First-principles data

MgPbO2 [P4mm], sheet, 1 layer / rev-vdW-DF2 / directionally averaged hole effective mass (harmonic mean): 0.821 m_e
tetragonal Bi2BrO4Y [P4/mmm, no. 123], point defect I_Br, sublattice concentration 1/4 / GGA-PBE (remark: doubtful: it includes the strain energy of another functional's geometry) / energy of substitution: 0.56 eV
orthorhombic CGe2Si [Pmn21, no. 31] / GGA-PBEsol / a-axis length: 3.094 angstrom / cell length b: 8.086 angstrom / c-axis length: 4.801 angstrom
orthorhombic AlB2N3 [Imm2, no. 44], (100)-oriented surface, 6.8 Å slab / GGA-PBE / E_vac − E_VBM: 5.52 eV
monoclinic B6Mg2Mn [C2/m, no. 12], point defect Va_Mg^×, 27 atoms per supercell / GGA-PBEsol / DOS near EF (about ±0.4 eV): 0.351 states/eV per atom / spin polarisation near the Fermi level: 7.59 % / largest local magnetic moment (spin contribution): 2.262 μB
rhombohedral NOScV [R3m, no. 160] / GGA-PBEsol (remark: doubtful) / formation energy per atom: -2.11 eV/atom
LiSc2Pt [Fm-3m], (110) surface, 6.9 Å film / DFT-LDA / electron work function: 3.59 eV
orthorhombic N3NbTi2 [Immm, no. 71] / GGA-PBE / formation energy per atom: -1.50 eV/atom
trigonal As2Ga3Sb [P3m1, no. 156] / HSE03 (remark: doubtful: the step to a band edge, which was taken from another method's bands, may not hold here) / calculated occupied-unoccupied gap: 0.000 eV
orthorhombic PdPtSi2 [Pmn21, no. 31], (100)-oriented surface, 5.4 Å slab / GGA-PBE / ⟨dNN⟩: 2.401 angstrom / film thickness t from the outermost nuclear positions: 3.392 angstrom / closest atom–atom distance: 2.384 angstrom
L12 CuNi3 / GGA-PBE / DOS near EF (about ±0.4 eV): 1.284 states/eV per atom / spin polarisation near the Fermi level: -45.41 % / largest local magnetic moment (spin contribution): 0.472 μB
orthorhombic NbS4Ti [Pmn21, no. 31] / GFN1-xTB (tight binding) (remark: doubtful: it relaxed to a cell whose proportions differ from the given one's by over 8%) / DOS near EF (about ±0.4 eV): 1.231 states/eV per atom
tetragonal AgAlCu [I4mm, no. 107] / MACE-MPA-0 (machine-learned potential) / V/N: 14.7 Å^3/atom
cubic Mn [Fm-3m, no. 225], (111)-oriented surface, 18.2 Å slab / GGA-PBE (remark: doubtful) / surface energy γ: 2.57 J/m^2
orthorhombic SiTi [Cmmm, no. 65], (010)-oriented surface, 4.2 Å slab / GGA-PBE / electron work function: 3.60 eV
orthorhombic GeO8Si2Sn [Cmm2, no. 35], point defect Va_Si^× (site 2 of 2), 24 atoms per supercell / LAK / calculated width of the largest electronic gap close to EF: 3.401 eV / calculated occupied-unoccupied gap: 0.000 eV